Crystal & Case & Theory & Remark & Result \\
\hline
amorphous Si₃N₄, surface groups: 4.3 NH₂/nm² + 4.3 NH/nm² & reaction Mo(PhEt)2 → Mo(PhEt)* + PhEt (Mo(PhEt)2 = bis(ethylbenzene)molybdenum) at a full inhibitor layer of butanal (bound by butanal → C4H8O*; 0.9 per nm²), 1.16 nm² of surface per supercell & optB88-vdW//r²SCAN+rVV10 & not checked against measurements; its edge-sharing tetrahedra may be unusually reactive; one patch of a glass that a learned potential made; the separated products may be too high; the slab has a lower form & E(separated products) − E(separated reactants) 1.22 eV \\
reaction AlH2(EtCp)* → AlH(EtCp)* + H* on Al-terminated RuAl(100) & - & optB88-vdW//rev-vdW-DF2 & this method puts whole depositions too far uphill & ΔE_rxn (species adsorbed separately) 0.74 eV \\
TiSi(210) surface reaction SiBrI₃* → SiBrI₂* + I* (Si-terminated slab, cell edges b < c < a) & - & r²SCAN+rVV10//rev-vdW-DF2 & not checked against measurements; an adsorbate has partly split & ΔE_rxn (species adsorbed separately) -0.88 eV \\
CH₃CH* → CH₃* + CH* on Si-terminated tetragonal MoSi₂(112) & - & r²SCAN+rVV10//rev-vdW-DF2 & not checked against measurements; the surface itself rearranges & ΔE_rxn (species adsorbed separately) -0.85 eV \\